First-principles data

formula; case; method; remark; activation barrier (from the adsorbed state) [eV]; transition-state energy (relative to the separated reactants) [eV]
amorphous HfO2 bearing 6.7 fluorine atoms per square nanometer; reaction F* + HfCp(NMe2)3 → NMe2* + Hf(C5H5)F(NMe2)2 (HfCp(NMe2)3 = (cyclopentadienyl)tris(dimethylamido)hafnium), 1.19 nm² of surface per supercell; HSE06-D3(BJ)//r²SCAN+rVV10; "r2SCAN+rVV10 missed its lab check on barriers; one patch of a glass that a learned potential made; the saddle may be that of another motion; the slab has a lower form"; 1.12; -1.32